GGA-PBEsol predicts that Mo₇Ta in Im-3m has a V/N of 15.6 Å³ per atom.
DFT-LDA predicts that Y2NiZn in P4/mmm has a V/N of 19.4 Å³ per atom.
AM05 gives RhCoW₂ in Pmm2 a V/N of 13.7 Å³ per atom.
CHGNet 0.3.0 (machine-learned potential) predicts that NiCu2 in P-3m1 (+1.5% uniaxial strain along [11-20]) has a V/N of 11.4 Å³ per atom.
HISS gives Bi₄MgO₈ in P-1 (-2% biaxial strain in the (001) plane) a V/N of 14.6 Å³ per atom.
SCAN+rVV10 gives CaNaRb₂F₆ in Fm-3m (at 6 GPa) a V/N of 15.1 Å³ per atom.
PBEsol+U gives TiSrF₆ in R-3m a V/N of 12.9 Å³ per atom.
HSE03 predicts that ordered PbGe₀.₅Sn₀.₅ in P3m1 has a V/N of 35.3 Å³ per atom.
MACE-MPA-0 (machine-learned potential) gives BiRbSTe in R3m a V/N of 34.5 Å³ per atom.
GGA-PBEsol gives VAlO₄ in F-43m (at 1.5 GPa) a V/N of 20.8 Å³ per atom.
PET-OMat-S (machine-learned potential) gives Al₂NP in P3m1 (at 2.5 GPa) a V/N of 14.9 Å³ per atom.
HSEsol predicts that CaAgZnSi2 in I-4m2 has a V/N of 18.1 Å³ per atom.
HSE06 hybrid DFT predicts that YAg₅ in P4/mmm has a V/N of 19.9 Å³ per atom.
MS0 gives Al₄N₃P in P-43m (+0.75% biaxial strain in the (001) plane) a V/N of 12.7 Å³ per atom.
SCAN gives CaSr₂Te₃ in P-3m1 a V/N of 35.9 Å³ per atom.
SevenNet-l3i5 (machine-learned potential) gives Zn₂MgO₃ in P-3m1 a V/N of 10.0 Å³ per atom.